- AuCu<sub>4</sub>Sb (F-43m): HSE06 hybrid DFT energy of formation 0.03 eV per atom
- Ca3MgO (Pm-3m): HSE06 hybrid DFT (remark: doubtful: it includes the strain energy of another functional's geometry) energy of formation -1.13 eV per atom
- MgZr<sub>2</sub>Au<sub>3</sub> (P4/mmm): vdW-DF-cx energy of formation -0.57 eV per atom
- Mg<sub>2</sub>TiGeO<sub>6</sub> (C2/m): r2SCAN meta-GGA energy of formation -2.66 eV per atom
- MnNiPdS<sub>6</sub> (P312): MS2 (remark: not the ground state; doubtful: it includes the strain energy of another functional's geometry) energy of formation -0.41 eV per atom
- Hf<sub>2</sub>TiS<sub>2</sub>Se<sub>4</sub> (P3m1): rVV10 energy of formation -1.34 eV per atom
- vacancy-ordered double perovskite Rb<sub>2</sub>SnCl<sub>6</sub> (Fm-3m): PBEsol+SOC energy of formation -1.56 eV per atom [measured: formation enthalpy -1529 kJ/mol (single crystal, 298 K)]
- ScAu<sub>4</sub>Al (F-43m): SCAN (remark: doubtful: it includes the strain energy of another functional's geometry) energy of formation -0.33 eV per atom
- LaRu<sub>2</sub>RhB<sub>2</sub> (Cmmm): GGA-PBEsol energy of formation -0.54 eV per atom
- GaAl<sub>3</sub>As<sub>4</sub> (P-3m1): optB88-vdW (remark: doubtful: it includes the strain energy of another functional's geometry) energy of formation -0.19 eV per atom
- HgWN<sub>2</sub> (P6<sub>3</sub>/mmc): GAM energy of formation 0.69 eV per atom
- Al4PAsSb2 (I-4): DFT-LDA (remark: doubtful: it includes the strain energy of another functional's geometry) energy of formation -0.32 eV per atom
- Be4SiGe (R-3m): DFT-LDA energy of formation 0.22 eV per atom
- MgGeAs<sub>2</sub> (I-42d): optB86b-vdW energy of formation -0.26 eV per atom
- TaW5 (Cmmm): MACE-MPA-0 (machine-learned potential) energy of formation -0.07 eV per atom
- Mg<sub>2</sub>TiTaN<sub>4</sub> (P2/m): SevenNet-0 (machine-learned potential) energy of formation -1.27 eV per atom
- Ga<sub>2</sub>Al<sub>2</sub>PSb<sub>3</sub> (R3m): HSE06 hybrid DFT energy of formation -0.28 eV per atom
- TiV<sub>2</sub> (I4/mmm): HSE06 hybrid DFT energy of formation 0.03 eV per atom
- Mg<sub>2</sub>PtRhCu<sub>4</sub> (I4/mmm): SevenNet-l3i5 (machine-learned potential) energy of formation -0.28 eV per atom
- VWO<sub>5</sub> (Amm2): HSE06 hybrid DFT energy of formation -2.20 eV per atom
- CsLiTeBr<sub>5</sub>Cl (P1): r2SCAN meta-GGA energy of formation -1.24 eV per atom
- CaIn2As2 (R-3m): r2SCAN meta-GGA energy of formation -0.78 eV per atom
- InPbI<sub>2</sub>Br (Cm): r2SCAN+rVV10 energy of formation -0.93 eV per atom
- RbCa<sub>3</sub>ZnPAs<sub>2</sub> (Pmm2): PET-OMAD-S (machine-learned potential) energy of formation -0.73 eV per atom
- HfAuAl (F-43m): GGA-PBEsol energy of formation -0.55 eV per atom
- Cd<sub>2</sub>AlBiO<sub>6</sub> (R3): MACE-MPA-0 (machine-learned potential) energy of formation -1.62 eV per atom
- AlIn<sub>3</sub>NP<sub>3</sub> (Cm): GGA-PBEsol energy of formation -0.24 eV per atom
- H2 O1 S1 Se2 Y2 (No. 6): r2SCAN meta-GGA energy of formation -1.75 eV per atom
- BaBSe3 (P1): AM05 (remark: doubtful: it includes the strain energy of another functional's geometry) energy of formation -0.87 eV per atom
- Sn<sub>2</sub>CuIn (P4/mmm): r2SCAN meta-GGA energy of formation 0.31 eV per atom
- NbCo<sub>2</sub>Pt (Fm-3m): SevenNet-0 (machine-learned potential) energy of formation -0.24 eV per atom
- Ca2FeN2 (C2/m): SOGGA (remark: not the ground state) energy of formation -0.78 eV per atom